{"formula": "cubic scandium mononitride", "xc": "LDA", "maximum phonon frequency at Γ (simulation cell) [cm-1]": 550.6}
{"formula": "MnP-type nickel germanide (010)", "case": "5.2-Å-thick slab", "xc": "revPBE", "density of states within about 0.4 eV of the Fermi energy [states/eV per atom]": 0.574}